DFT results

1. GeSSe [P-3m1]: PBE+D3(BJ) formation energy -0.26 eV per atom
2. WTeS6 [P4/mmm]: r²SCAN (remark: doubtful: it includes the strain energy of another functional's geometry) formation energy 0.48 eV per atom
3. ordered Sn0.5Si0.5C [P3m1], ordered P3m1 structure with 38% unlike-atom pairs: PBEsol+D3 (remark: doubtful: it includes the strain energy of another functional's geometry) formation energy 0.40 eV per atom
4. ScSiGeNbO8 [I-4m2]: revTPSS (remark: doubtful: it includes the strain energy of another functional's geometry) formation energy -2.53 eV per atom